DFT results

non-crystalline SiO2 with 4.1 surface OH groups per square nanometer, reaction O-H* + WCl5 → O-WCl4* + HCl, 1.45 nm² cell, gas at 10 Pa by transition-state theory on r²SCAN+rVV10 (remark: this method missed its lab check on sticking probabilities; a lower path may exist; one patch of a glass that a learned potential made; the saddle may be that of another motion; the slab has a lower form) => log10 of the net turnover frequency in s⁻¹ at 150 °C, neglecting competing reactions 4.1, log10 of the net turnover frequency in s⁻¹ at 250 °C, neglecting competing reactions 4.0, log10 of the net turnover frequency in s⁻¹ at 350 °C, neglecting competing reactions 3.6, log10 of the net turnover frequency in s⁻¹ at 450 °C, neglecting competing reactions 3.2
pristine W(110), reaction Ru(tmm)(CO)3 → C7H5O3Ru* + H* (by C-H scission; Ru(tmm)(CO)3 = tricarbonyl(trimethylenemethane)ruthenium) at a full inhibitor layer of (dimethylamino)trimethylsilane (bound by SiMe3(NMe2) → SiC5H14N* + ½ H2; 2.0 per nm²), 1.48 nm² cell, gas at 10 Pa by transition-state theory on r²SCAN+rVV10 (remark: not checked against measurements; assumes that the H is carried off; with estimated vibrations) => log10 of the net turnover frequency in s⁻¹ at 150 °C, neglecting competing reactions -6.1, log10 of the net turnover frequency in s⁻¹ at 250 °C, neglecting competing reactions -5.6, log10 of the net turnover frequency in s⁻¹ at 350 °C, neglecting competing reactions -5.2
pristine Cu(111), reaction Ru(EtCp)(dmpd) → C14H19Ru* + H* (by C-H scission; Ru(EtCp)(dmpd) = (2,4-dimethylpentadienyl)(ethylcyclopentadienyl)ruthenium), 0.88 nm² cell, gas at 10 Pa by transition-state theory on rev-vdW-DF2//r²SCAN+rVV10 (remark: this method missed its lab check on sticking probabilities; assumes that the H is carried off; crowded by its periodic images) => log10 of the net turnover frequency in s⁻¹ at 150 °C, neglecting competing reactions -3.3, log10 of the net turnover frequency in s⁻¹ at 250 °C, neglecting competing reactions -2.9, log10 of the net turnover frequency in s⁻¹ at 350 °C, neglecting competing reactions -2.6, log10 of the net turnover frequency in s⁻¹ at 450 °C, neglecting competing reactions -2.3
NH2/NH-terminated amorphous Si3N4 (4.3 NH2/nm², 4.3 NH/nm²), reaction [C5H7O2]* + Ru(EtCp)(dmpd) → dmpd* + [C5H7O2]Ru(EtCp) (Ru(EtCp)(dmpd) = (2,4-dimethylpentadienyl)(ethylcyclopentadienyl)ruthenium) at a full inhibitor layer of acetylacetone (enol) (bound by Hacac + NH2* → C5H7O2* + NH3; 3.4 per nm²), less one molecule per cell,, 1.16 nm² cell, gas at 10 Pa by transition-state theory on r²SCAN+rVV10 (remark: not checked against measurements; crowded by its periodic images; from a constrained structure, not a true saddle; its edge-sharing tetrahedra may be unusually reactive; one patch of a glass that a learned potential made; the final products' energy is unknown; the slab has a lower form; with estimated vibrations) => log10 of the net turnover frequency in s⁻¹ at 150 °C, neglecting competing reactions -76.1, log10 of the net turnover frequency in s⁻¹ at 250 °C, neglecting competing reactions -61.7, log10 of the net turnover frequency in s⁻¹ at 350 °C, neglecting competing reactions -51.9
non-crystalline Al2O3 with 7.2 surface OH groups per square nanometer, reaction C2H3O2* + H* → AcOH at a full inhibitor layer of acetic acid (bound by AcOH + OH* → C2H3O2* + H2O; 5.4 per nm²), 1.11 nm² cell by transition-state theory on HSE06-D3(BJ)//r²SCAN+rVV10 (remark: r2SCAN+rVV10 missed its lab check on layers' densities and losses; an unconfirmed saddle; one patch of a glass that a learned potential made; other bonds change too; the loss may only thin the layer; the slab has a lower form; with estimated vibrations) => log10 of the net turnover frequency in s⁻¹ at 150 °C, neglecting competing reactions -8.2, log10 of the net turnover frequency in s⁻¹ at 250 °C, neglecting competing reactions -4.1, log10 of the net turnover frequency in s⁻¹ at 350 °C, neglecting competing reactions -1.2, log10 of the net turnover frequency in s⁻¹ at 450 °C, neglecting competing reactions 0.8
pristine Ru(0001), reaction AlCl3 → AlCl2* + Cl* at a full inhibitor layer of aniline (bound by aniline → C6H6N* + ½ H2; 1.9 per nm²), 1.57 nm² cell, gas at 10 Pa by transition-state theory on rev-vdW-DF2//r²SCAN+rVV10 (remark: not checked against measurements; an unconfirmed saddle; with estimated vibrations) => log10 of the net turnover frequency in s⁻¹ at 150 °C, neglecting competing reactions 4.3, log10 of the net turnover frequency in s⁻¹ at 250 °C, neglecting competing reactions 4.3, log10 of the net turnover frequency in s⁻¹ at 350 °C, neglecting competing reactions 4.3
non-crystalline HfO2 with 6.7 surface OH groups per square nanometer, reaction O-[C3H9Si]* + HfCp(NMe2)3 → O-Hf(C5H5)(NMe2)2* + [C3H9Si]NMe2 (HfCp(NMe2)3 = (cyclopentadienyl)tris(dimethylamido)hafnium) at a full inhibitor layer of (dimethylamino)trimethylsilane (bound by SiMe3(NMe2) + H* → SiC3H9* + C2H7N; 2.5 per nm²), 1.19 nm² cell, gas at 10 Pa by transition-state theory on ωB97M-V//r²SCAN+rVV10 (remark: not checked against measurements; a higher saddle may lie on the way; from a constrained structure, not a true saddle; one patch of a glass that a learned potential made; other bonds change too; the separated products may be too high; the true top may be higher; with estimated vibrations) => log10 of the net turnover frequency in s⁻¹ at 150 °C, neglecting competing reactions -25.5, log10 of the net turnover frequency in s⁻¹ at 250 °C, neglecting competing reactions -22.0, log10 of the net turnover frequency in s⁻¹ at 350 °C, neglecting competing reactions -19.6
pristine (100) surface of TiN, reaction [C4H7O]* + Ru(EtCp)2 → EtCp* + [C4H7O]Ru(EtCp)* (Ru(EtCp)2 = bis(ethylcyclopentadienyl)ruthenium) at a full inhibitor layer of butanal (bound by butanal → C4H7O* + ½ H2; 5.6 per nm²), less one molecule per cell,, 1.78 nm² cell, gas at 10 Pa by transition-state theory on optB88-vdW//r²SCAN+rVV10 (remark: not checked against measurements; from a constrained structure, not a true saddle; the final products' energy is unknown; with estimated vibrations) => log10 of the net turnover frequency in s⁻¹ at 150 °C, neglecting competing reactions -42.3, log10 of the net turnover frequency in s⁻¹ at 250 °C, neglecting competing reactions -34.4, log10 of the net turnover frequency in s⁻¹ at 350 °C, neglecting competing reactions -29.0